Calculated properties

At the N12 level, the (010) facet of orthorhombic Pd₄Ni₂Ge₂Si (Amm2, orthorhombic) (16.3 Å film) shows a density of states within about 0.2 eV of the Fermi level of 0.324 states/eV per atom. According to GGA-PBEsol, hexagonal CaHgO₂ (P6₃/mmc, hexagonal) has an elastic constant C13 of 56.51 GPa, an elastic constant C33 of 257.1 GPa, an elastic constant C44 of 4.35 GPa and a Poisson's ratio (Hill average) of 0.388. According to DFT-LDA, ScNiSn (F-43m) has a density of states within about 0.4 eV of the Fermi level of 0.969 states/eV per atom. According to BEEF-vdW, the (100) surface of Ta2NbGa2 (P4/mbm) (13.7 Å film) (remark: doubtful: it includes the strain energy of another functional's geometry) has a surface energy of 2.64 J/m2. At the HSE level, LiBrF4 (I-4) shows a formation energy of -1.59 eV/atom. At the r²SCAN level, the V_S[0] defect (site 2 of 2) in monoclinic NiAgS₄ (P2/c, monoclinic) (24-atom cell) shows a mean outward shift of the defect site's first shell of neighbours of -0.140 Å and a largest shift of a host atom of 1.568 Å. According to GGA-PBEsol, Ga substituting for As in Ti4As3 (I-43d) (1 in 12) has a substitution energy of 0.99 eV. At the GGA-PBEsol level, tetragonal Ti₃TaRu₂ (P4/mmm, tetragonal) shows a density of states within about 0.4 eV of the Fermi level of 0.652 states/eV per atom. At the GGA-PBEsol level, Pt3Cu4 (R3m) (remark: without LO-TO splitting) shows a highest zone-center phonon frequency of 262 cm-1. At the r²SCAN level, the (100) facet of tetragonal Mg₃SnSe₄ (I-42m, tetragonal) (12.3 Å film) shows an ionization energy of 5.73 eV. At the GGA-PBEsol level, BaSrLaTaO6 (Cm) (remark: doubtful: the cell and its end members may not have kept one structure) shows an energy of mixing from Ba2LaTaO6 and Sr2LaTaO6 in the C2/m structure of 3.879 meV/atom. At the r²SCAN level, the (010) facet of orthorhombic Cs₂Se (Fdd2, orthorhombic) (4.8 Å film) shows an ionization energy of 2.70 eV. When TaNO (P21/c) is measured, the band gap is 2.5 eV. At the HSE level, β-TaNO (P21/c) shows a calculated band gap of 3.13 eV. At the r2SCAN+SOC level, the Fe_Si defect in hexagonal Hf₅Si₃ (P6₃/mcm, hexagonal) (16.7% Fe) shows a density of states within about 0.4 eV of the Fermi level of 0.602 states/eV per atom, a net spin moment of the cell of 2.221 μB, a largest spin moment on one atom of 2.423 μB and a largest orbital moment on one atom, in size of 0.042 μB. According to PET-OMat-S+D3(BJ) (machine-learned potential), the V_In[0] defect (site 2 of 8) in trigonal ordered InSe₀.₈₇₅S₀.₁₂₅ (P3m1, trigonal) (48-atom cell, from the pure elements) has a formation energy of 2.26 eV. According to HSE, a neutral In vacancy (4-fold site) in Sr3In7Ga4 (P-1) (28-atom cell, from the pure elements) (remark: doubtful: it includes the strain energy of another functional's geometry) has a formation energy of 0.57 eV.